DFT results

At the PBE0-D3(BJ) level, gaseous MgCl(OtBu) shows a distance from the central Mg to the ligand Cl atom of 2.176 Å, a distance from the central Mg to the ligand O atom of 1.751 Å, an IAO atomic charge at the Mg centre of 1.68 e and a Bader charge of the central Mg atom of 1.73 e.

According to PBE0-D3(BJ), gaseous MgCl(hmds) (hmds: bis(trimethylsilyl)amido) has a distance from the central Mg to the ligand Cl atom of 2.186 Å, a distance from the central Mg to the ligand N atom of 1.913 Å, an IAO atomic charge at the Mg centre of 1.62 e and a Bader charge of the central Mg atom of 1.70 e.

According to PBE0-D3(BJ), gaseous MgCl(NH2) has a distance from the central Mg to the ligand Cl atom of 2.183 Å, a distance from the central Mg to the ligand N atom of 1.874 Å, an IAO atomic charge at the Mg centre of 1.62 e and a Bader charge of the central Mg atom of 1.70 e.

At the ωB97X-D3(BJ) level, gaseous MgCl(OH)⁺ (doublet, cation of: chloro(hydroxo)magnesium) shows a Mg–Cl interatomic distance of 2.192 Å, a Mg–O interatomic distance of 1.852 Å and an angle Cl-Mg-O of 78 deg.